1. gaseous In(OMe)2, name: dimethoxoindium: binary-encounter-Bethe (BEB) theory on Hartree-Fock orbitals with an ωB97M-V threshold (remark: this method missed its lab check) peak electron-impact TICS 12.6 Å²